According to DD-r2SCANH, Al3P2As (Imm2, #44) (pressure: 2 GPa) has a calculated band-gap energy of 2.3 eV. At the hybrid DFT (HSE06) level, SrFe2O6 (P-31m) (remark: not the ground state; doubtful) shows a direction-averaged hole mass mh (harmonic mean) of 1.446 m_0.